{"formula": "PrRh2Ge2(103) slab", "sg": "I4/mmm", "xc": "r2SCAN", "surface energy γ [J m-2]": 1.28}
{"formula": "beta-Ga2O3(100) slab", "sg": "C2/m", "xc": "r2SCAN", "surface energy γ [J m-2]": 0.68}
{"formula": "Na6ZnBr8", "sg": "Fm-3m", "case": "(100) surface", "xc": "r²SCAN+rVV10", "surface energy γ [J m-2]": 0.22}
{"formula": "Ni3FeSe4(111) slab", "sg": "P-43m", "xc": "r2SCAN", "surface energy γ [J m-2]": 0.51}
{"formula": "CuCdGaS3(010) slab", "sg": "Cm", "xc": "r2SCAN", "surface energy γ [J m-2]": 0.44}
{"formula": "RaCu2O2(100) slab", "sg": "I41/amd", "xc": "r2SCAN", "surface energy γ [J m-2]": 0.63}
{"formula": "AgCdAlTe3(106) slab", "sg": "I-42d", "xc": "r2SCAN", "surface energy γ [J m-2]": 0.35}
{"formula": "forsterite (Mg2SiO4)", "sg": "Pnma", "case": "(100) face", "xc": "r2SCAN", "surface energy γ [J m-2]": 1.20}